DFT results

formula  space group  case  method  remark  result
Pt10Tl2AsP  No. 47  uniaxial strain ∥ [100]: -1.6%  PET-OMAD-S (machine-learned potential)  -  volume 16.1 A^3/atom
ordered HgS0.5Se0.5  No. 8  -  PET-OMAD-S (machine-learned potential)  -  enthalpy of formation -0.19 eV/atom
half-Heusler LiZnAs  No. 216  -  SevenNet-l3i5 (machine-learned potential)  -  enthalpy of formation -0.53 eV/atom
rock-salt ScN  Fm-3m  +1.6% biaxial strain in the (001) plane  SCAN  -  strain energy per atom 6.054 meV/atom; average of the two in-plane principal stresses (tension taken as positive) 6.494 GPa
Bi2Sb2SeS3Te2  -  two-dimensional (2D) nanosheet  DFT (PBE)  -  CBM depth below vacuum 4.75 eV
CeMo2CSi2  No. 123  +1.5% (110) biaxial strain, out-of-plane dimension fixed  DFT (PBEsol)  -  strain energy per atom 8.300 meV/atom; average of the two in-plane principal stresses (tension taken as positive) 5.880 GPa
ScAlSb2  P4/mmm  -  DFT (PBEsol)  -  near-Fermi-level density of states (DOS, window half-width ≈ 0.2 eV) 0.407 states/eV per atom; mean carrier speed at the Fermi energy 5.572 10⁵ m/s; isotropic shear modulus μ (Hill approximation) 24.05 GPa; aggregate Young's modulus Y (VRH) 64.44 GPa; c11 105.5 GPa; c12 73.05 GPa
Ta2TiCo9  No. 164  -  rSCAN  -  near-Fermi-level density of states (DOS, window half-width ≈ 0.4 eV) 0.962 states/eV per atom
Ga2AlAs3  Imm2  -  DFT (PBE)  -  lattice parameter along the a axis 4.067 Å; unit cell dimension b 12.19 Å; c lattice constant 5.737 Å; ρ 4.568 g/cc; average distance from each atom to its closest neighbor 2.484 Å
Co3NiSi8  No. 139  -  DFT (PBE)  -  volume 12.9 A^3/atom
ordered Hf0.5Ti0.5O2  No. 12  sheared by +2.25% between the [010] and [001] axes  PET-MAD-S 1.6 (machine-learned potential)  -  strain energy per atom 0.818 meV/atom; stress in shear 0.944 GPa
trigonal Se  -  +1.6% (0001) biaxial strain, out-of-plane dimension fixed  PET-MAD-S 1.6+D3(BJ) (machine-learned potential)  doubtful: it relaxed to a cell whose proportions differ from the given one's by over 8%  lowest optical phonon frequency at Γ (imaginary shown as negative) 88.24 1/cm
KNaGeF6  No. 216  -  DFT (PBE)  -  Poisson's ratio (Hill) 0.282; longitudinal sound velocity vl (polycrystalline) 4.356 km/s; isotropic aggregate VS 2.401 km/s; Debye temperature from elastic constants 317.3 K
Al4PAs3  Amm2  -  DFT (PBEsol)  -  lowest optical phonon frequency at Γ (imaginary shown as negative) 70.84 1/cm
L10 PdZn  -  uniaxial strain ∥ [001]: +1.6%  DFT (PBE)  without LO-TO splitting  ω_max(Γ) 180 1/cm
KMgSb  P4/nmm  -2% biaxial strain in the (001) plane  DFT (PBE)  -  strain energy per atom 4.350 meV/atom; average of the two in-plane principal stresses (tension taken as positive) -1.095 GPa